Calculated properties

formula	space group	system	experimental value	functional	remark	result
LuYZrTa	Pmm2	-2.25% biaxial strain in the (001) plane	-	DFT (PBEsol)	-	calculated band gap Eg 0.00 eV
tetragonal ZrSi4Ge5	I-4m2	-	-	SevenNet-0 (machine-learned potential)	-	ΔHf 0.09 eV atom⁻¹
Ga3TeS2	-	two-dimensional structure, +0.75% uniaxial strain in its plane, at right angles to a shortest lattice vector	-	DFT (PBE)	-	ionization energy 5.65 eV
trigonal InBSb2	P3m1	at 3 GPa	-	DFT (PBEsol)	-	lattice parameter a 3.948 Å; c 7.108 Å; crystallographic density Dx 6.387 g/cm^3; mean NN distance 2.395 Å; shortest bond length from Sb to its first coordination sphere 2.253 Å; first-shell Sb bond distance (max.) 2.370 Å
hexagonal ZrCoP	P-62m	-	-	PW91	doubtful: it includes the strain energy of another functional's geometry	ΔHf -1.09 eV atom⁻¹
monoclinic Sn2GeSiO8	P2/m	+4.5% biaxial strain in the (001) plane, other dimensions held	-	revPBE+D3(BJ)	-	calculated band gap Eg 0.22 eV
tetragonal La2AsF2Cl	P4mm	-	-	DFT (PBE)	-	bulk modulus 66 GPa
MgNb2Se6	P42/mnm	-	-	PET-OMat-S (machine-learned potential)	-	ΔHf -0.63 eV atom⁻¹
Sn2Si3	R-3m	-	-	DFT (PBE)	-	volume per atom 26.3 A^3/atom
Pb4S2SeTe	Pm	-	-	rev-vdW-DF2	-	directionally averaged hole effective mass (harmonic mean) 0.206 m_0
monoclinic GePb3	P2/m	-	-	r2SCAN meta-GGA	-	electronic density of states near the Fermi level (within about 0.2 eV) 0.494 states/eV per atom
gray arsenic	-	-	highest zone-centre phonon 257 cm⁻¹ (A1g mode, crystalline arsenic, Raman)	DFT (PBEsol)	without LO-TO splitting	highest optical phonon frequency at Γ 234 cm^-1
trigonal HfZrS4	P-3m1	-	-	PET-OMat-S (machine-learned potential)	doubtful: it includes the strain energy of another functional's geometry	ΔHf -1.55 eV atom⁻¹
hexagonal InGaO3	P6_3/mmc	-	-	DFT (PBE)	-	lowest zone-centre optic mode frequency (negative when imaginary) 80.55 cm^-1
monoclinic SnSi3C2Ge2	Pm	at 5 GPa	-	r2SCAN meta-GGA	-	volume per atom 15.0 A^3/atom
monoclinic Sc2InN3	C2/m	+1.5% shear strain between [001] and [010]	-	DFT (PBEsol)	-	mean NN distance 2.229 Å; shortest bond length from N to its first coordination sphere 2.193 Å; first-shell N bond distance (max.) 2.326 Å
orthorhombic YSc5N6	Pmmm	+1.6% biaxial strain in the (001) plane	-	r2SCAN meta-GGA	-	calculated direct band gap 0.355 eV
Mg4ZnCdO6	Pm	-0.5% biaxial strain in the (001) plane	-	DFT (PBE)	-	calculated band gap Eg 2.55 eV
tetragonal iron trigallide (FeGa3)	P4_2/mnm	-	-	DFT (PBE)	doubtful	electron band mass 0.88 m_0
cubic perovskite lead metastannate	Pm-3m	-	-	MACE-MPA-0 (machine-learned potential)	-	isotropic shear modulus μ (Hill approximation) 76.28 GPa; VRH Young's modulus 195.3 GPa; C11 258.2 GPa; C12 93.35 GPa; C44 72.42 GPa
tetragonal BaCu2O2	I4_1/amd	-4.5% biaxial strain in the (100) plane	-	LDA+U	-	electron band mass 0.32 m_0
monoclinic ZrTiSi2	P2_1/m	+3% biaxial strain in the (100) plane, other dimensions held	-	DFT (PBEsol)	-	electronic density of states near the Fermi level (within about 0.2 eV) 0.304 states/eV per atom; elastic strain energy 29.94 meV atom⁻¹; mean in-plane stress σ∥ (positive = tensile) 9.371 GPa
monoclinic W2V2Ge3Si5	Pm	-	-	SevenNet-0 (machine-learned potential)	without LO-TO splitting	highest optical phonon frequency at Γ 317 cm^-1
trigonal Ga2SbAs	P3m1	-	-	PBE+D3(BJ)	-	volume per atom 25.9 A^3/atom